{"formula": "Al2N7Sc4Y", "sg": "C2/m", "case": "neutral Sc antisite on the Al site, supercell of 42 atoms", "xc": "DFT (r2SCAN)", "mean outward NN displacement Δr around the defect [angstrom]": 0.068, "maximum displacement of a host atom from its unrelaxed position [angstrom]": 0.100}
{"formula": "gamma-molybdenum monocarbide", "case": "substitutional Ge impurity at the Mo site, 1 out of 18", "xc": "DFT (LDA)", "electronic density of states near the Fermi level (within about 0.4 eV) [states/eV per atom]": 0.301}
{"formula": "C4Mg7Pd", "sg": "Immm", "case": "closely spaced impurity pair", "xc": "PBEsol+DMFT", "maximum long-time d-shell magnetic moment in the paramagnetic phase [Bohr magnetons]": 0.030, "instantaneous d-shell moment (maximum over sites) [Bohr magnetons]": 0.633}
{"formula": "Ir7Rh", "sg": "Fm-3m", "case": "neutral vacancy on the Ir sublattice (next to 12 Ir), 32-atom cell, Rh-rich growth conditions", "xc": "DFT (LDA)", "remark": "doubtful: it includes the strain energy of another functional's geometry", "ΔE_f [eV]": 2.22}
{"formula": "Au2SiTe4", "sg": "I-42m", "xc": "DFT (PBEsol)", "ΔH_f [eV/atom]": 0.02}
{"formula": "CGe2Si7", "sg": "Imm2", "case": "substitutional N impurity at the C site, 1 out of 5", "xc": "hybrid DFT (HSE06)", "calculated energy gap between occupied and unoccupied states [eV]": 0.000}
{"formula": "Ag3F8Zn2", "sg": "C2/m", "case": "(010) surface plane, 9.6 Å thick", "xc": "hybrid DFT (HSE06)", "electronic density of states near the Fermi level (within about 0.2 eV) [states/eV per atom]": 0.268}
{"formula": "AgTeSe4", "sg": "P2/c", "case": "(110) surface, 7.9 Å film", "xc": "optPBE-vdW", "remark": "doubtful: it includes the strain energy of another functional's geometry", "γ_surf [J/m²]": 0.18}
{"formula": "AgAl2CuS4", "sg": "I-42m", "case": "substitutional Pb impurity at the Al site, 1 out of 8", "xc": "DFT (r2SCAN)", "unit cell dimension a [angstrom]": 5.393, "unit cell dimension c [angstrom]": 11.20, "mean distance between the dopant and its 4 nearest neighbours [angstrom]": 2.666, "relative variation of the volume per atom [%]": 3.339}
{"formula": "VMoP2", "sg": "P-3m1", "xc": "AM05", "electronic density of states near the Fermi level (within about 0.2 eV) [states/eV per atom]": 0.455, "average v_F [10⁵ m/s]": 3.811}
{"formula": "ordered Sn0.0625Ge0.75Si0.1875", "sg": "Pm", "case": "neutral Ge antisite on the Si site (site 3 of 3), 32-atom host supercell, chemical potentials taken from the elemental phases", "xc": "PET-OMat-S (machine-learned potential)", "ΔE_f [eV]": -0.06}
{"formula": "Ag2GaSnSr", "sg": "Imm2", "case": "neutral Ag antisite on the Ga site, supercell of 25 atoms", "xc": "HISS", "electronic density of states near the Fermi level (within about 0.4 eV) [states/eV per atom]": 0.334}
{"formula": "Ga12Mg", "sg": "Im-3", "case": "(001) surface plane, 3.9 Å thick", "xc": "DFT (r2SCAN)", "γ_surf [J/m²]": 0.59}
{"formula": "tantalum diselenide", "sg": "C2/m", "xc": "r2SCAN+D3(BJ)", "density ρ [g cm⁻³]": 8.545, "average nearest-neighbor distance [angstrom]": 2.550, "unit cell dimension a [angstrom]": 13.78, "lattice parameter b [angstrom]": 3.483, "unit cell dimension c [angstrom]": 8.774, "conventional-cell β [°]": 110.2, "experiment": "TaSe2 (α): density = 8.6 g/cm³"}
{"formula": "Pd3Te4", "sg": "C2/m", "case": "neutral Pd vacancy (7-fold site), 28-atom cell, Pd-rich", "xc": "PET-OMat-S (machine-learned potential)", "ΔE_f [eV]": 1.09}
{"formula": "wurtz-stannite Cu2HgS4Si", "case": "substitutional Be impurity at the Si site, 1 out of 4", "xc": "r2SCAN+D3(BJ)-ATM", "ΔE_sub [eV]": 0.43}
{"formula": "AgBiSn2", "sg": "Cmcm", "case": "(001) surface plane, 17.1 Å thick", "xc": "DFT (PBEsol)", "WF [eV]": 4.13}
{"formula": "Au2Cu", "sg": "P-62m", "xc": "vdW-DF3-opt1", "calculated bandgap [eV]": 0.00}
{"formula": "CaI6Th", "sg": "C2/m", "case": "isolated sheet, 3 ML", "xc": "rVV10", "E_vac − E_CBM [eV]": 3.88}
{"formula": "MgAuAg3", "sg": "Cmcm", "xc": "r2SCAN+SOC", "electronic density of states near the Fermi level (within about 0.2 eV) [states/eV per atom]": 0.287}
{"formula": "Au2MnZn", "case": "(110)-cut slab, about 9 Å thick, with palladium in place of the outermost gold", "xc": "DFT (r2SCAN)", "net magnetic moment μ [μ_B/atom]": 1.14}
{"formula": "In3La2Rh2", "sg": "C2/m", "xc": "DFT (PBEsol)", "remark": "without LO-TO splitting", "highest-frequency Γ mode without LO–TO splitting [cm⁻¹]": 186}
{"formula": "InNiO3", "sg": "Pnma", "case": "(001) surface plane, 10.2 Å thick", "xc": "DFT (r2SCAN)", "net magnetic moment μ [μ_B/atom]": 0.20}
{"formula": "MnPd4Zn3", "sg": "Pmmm", "xc": "PBEsol+DMFT", "maximum long-time d-shell magnetic moment in the paramagnetic phase [Bohr magnetons]": 3.967, "instantaneous d-shell moment (maximum over sites) [Bohr magnetons]": 4.041}